Calculated properties

With r2SCAN meta-GGA, we obtain for Ta2FePtSn2 intermetallic (#122) a static dielectric constant ε_0 of 31.0.

Calculations on silver magnesium aluminum telluride (AgMg2AlTe4) (#121) with r²SCAN and r²SCAN+rVV10 yield a static dielectric constant ε_0 of 8.1.

Calculations on strontium magnesium iridium oxide (Sr2MgIrO6) (#87) with r²SCAN and HSE06 yield a static dielectric constant ε_0 of 18.2.

Calculations on Li3CeBi2 intermetallic (#164) with r²SCAN and HSE06 yield a static dielectric constant ε_0 of 26.3.